A C atom (in a molecule with no bond to the surface; bonded to 2 N) of intact adsorbed 1,3-dimethylimidazol-2-ylidene on trimethylsilylated α-cristobalite SiO2(101) (2.4 OSiMe3/nm², 2.4 OH/nm²) (at a coverage of 0.61/nm²) was studied in HSE06 ΔSCF on r2SCAN+rVV10 geometries (remark: not checked against measurements; one of several forms of this termination), where its C 1s XPS shift relative to C bonded to 2 N in IMe vapor equals 0.19 eV.
Within HSE06 ΔSCF on r2SCAN+rVV10 geometries, a C atom (bonded to 3 H and N; one of 8 alike) of intact adsorbed Sn(NMe2)4 on surface-fluorinated (-111)-oriented monoclinic HfO2 (fluorine areal density 18.3 nm⁻²) (at a coverage of 0.76/nm²) (remark: not checked against measurements; the surface is metastable, as it has a lower form; a bond of the surface opens) is found to have a C 1s binding energy shift with respect to C bound to 3 H and one N in gas-phase TDMASn of 1.70 eV.
Within PBEsol ΔSCF on r2SCAN+rVV10 geometries, a C atom (bonded to 3 H and N; one of 8 alike) of intact adsorbed Zr(NMe2)4 on bare, unpassivated (0001) surface of the α polymorph of Al2O3 (at a coverage of 0.73/nm²) (remark: not checked against measurements) is found to have a core-electron binding-energy shift, C 1s, relative to C bonded to 3 H and N in Zr(NMe2)4 gas, averaged over 8 such sites of -0.22 eV.
Within PBEsol ΔSCF on r2SCAN+rVV10 geometries, a C atom (in CH3; bonded to 3 H, and to Si of the surface) of reacted Pt(MeCp)Me3 (split into C9H15Pt (on N and Si) and H (on N)) on clean β-Si3N4(0001) slab (at a coverage of 0.67/nm²) (remark: not checked against measurements; the surface is metastable, as it has a lower form; other products may be lower) is found to have a core-level C 1s binding-energy shift (relative to C bonded to 3 H and Pt in gaseous Pt(MeCp)Me3) of 0.65 eV.